First-principles data

When a threefold-coordinated Si with two C and one N neighbours and an unpaired dangling bond, near the nitrided SiO<sub>2</sub>/4H-SiC(11-20) interface (0.6 Å into the 4H-SiC from interface 2, total charge -1, reaction: Si-H → H in one of that atom's back bonds) is calculated with r2SCAN (remark: one path at one site in one model; the bonds that change differ from those named; the same calculation in HSE06 missed its lab check), the energy of the transition state relative to the neutral passivated site alone and an electron at the conduction edge of 4H-SiC is 3.03 eV and the energy of the final state relative to the neutral passivated site alone and an electron at the conduction edge of 4H-SiC is 2.76 eV.